1. electron attachment to an isolated CF3CH2OCF2CHF2 molecule with dissociation into neutral CHF2CF2O and the CF3CH2⁻ anion, parent molecule: 1,1,2,2-tetrafluoroethyl 2,2,2-trifluoroethyl ether: r²SCAN-D4//ωB97X-D3(BJ) (remark: not checked against measurements) reaction threshold energy from thermochemistry at 0 K 2.19 eV
2. gas-phase dissociative electron attachment e⁻ + GeHMeCl → GeHCl⁻ + CH3: ωB97M-V//ωB97X-D3(BJ) (remark: not checked against measurements) reaction threshold energy from thermochemistry at 0 K 0.47 eV